Computed values

PbTe$_3$ (#129), Cl replacing Te ($\mathrm{Cl_{Te}}$) (next to 6 Te), 1 in 24 by DFT-LDA (remark: doubtful: it includes the strain energy of another functional's geometry) => energy of substitution -0.77 eV
Al$_3$MoRu$_4$ (#139), Cu replacing Ru ($\mathrm{Cu_{Ru}}$), 1 in 16 by PET-MAD-S 1.6 (machine-learned potential) => energy of substitution 0.83 eV
Ag$_3$BiSe$_4$ (#31), As replacing Se ($\mathrm{As_{Se}}$) (site 1 of 3), 1 in 16 by HSE06 hybrid DFT (remark: doubtful: it includes the strain energy of another functional's geometry) => energy of substitution 1.56 eV
Al$_2$O$_3$ (#6), Cl replacing O ($\mathrm{Cl_{O}}$) (site 8 of 9), 1 in 18 by MS-PBEl (remark: doubtful: it includes the strain energy of another functional's geometry) => energy of substitution 5.35 eV
Sc5AlN6 (P-3m1), Hf substituting for Sc (site 3 of 3), 1 in 20 by HSE06 hybrid DFT (remark: doubtful: it includes the strain energy of another functional's geometry) => energy of substitution -0.39 eV
GeS$_2$ (#122), Mg replacing Ge ($\mathrm{Mg_{Ge}}$), 1 in 10 by r2SCAN meta-GGA => energy of substitution 0.86 eV
CrO$_8$SbSc$_2$ (#65), Ca replacing Sc ($\mathrm{Ca_{Sc}}$), 1 in 8 by HSE06 hybrid DFT (remark: doubtful: it includes the strain energy of another functional's geometry) => energy of substitution 4.90 eV
Si-III, substitutional Co ($\mathrm{Co_{Si}}$), 1 in 64 by SevenNet-l3i5 (machine-learned potential) => energy of substitution -0.35 eV
PtTeCl2 (P21/m), Sb substituting for Pt, 1 in 8 by r2SCAN meta-GGA (remark: doubtful: it includes the strain energy of another functional's geometry) => energy of substitution 1.05 eV
BaLaCuS3 (Pnma), Pb substituting for Cu, 1 in 8 by PET-MAD-S 1.6+D3(BJ) (machine-learned potential) => energy of substitution 2.50 eV
Ni$_2$Si$_2$Zr (#139), Zn replacing Si ($\mathrm{Zn_{Si}}$), 1 in 10 by PET-OMat-S (machine-learned potential) => energy of substitution 1.53 eV
K3NaAu2Sb2 (Pm), Pb substituting for Au, 1 in 8 by r2SCAN+rVV10+SOC (remark: doubtful: it includes the strain energy of another functional's geometry) => energy of substitution 0.95 eV
β-InSe, Hg replacing In ($\mathrm{Hg_{In}}$), 1 in 16 by LAK (remark: doubtful: it includes the strain energy of another functional's geometry) => energy of substitution 2.00 eV
C$_7$Hf$_5$Ta$_2$ (#12), B replacing C ($\mathrm{B_{C}}$) (site 4 of 4), 1 in 21 by HSE06 hybrid DFT => energy of substitution 1.18 eV
S$_5$Se$_3$Sn$_3$W (#8), As replacing S ($\mathrm{As_{S}}$) (site 1 of 3), 1 in 10 by PET-OMat-S (machine-learned potential) => energy of substitution 1.40 eV
Rh2Zn4GeSi (P-6m2), Pt substituting for Rh (next to 3 Ge and 8 Zn), 1 in 8 by SevenNet-l3i5 (machine-learned potential) => energy of substitution -0.02 eV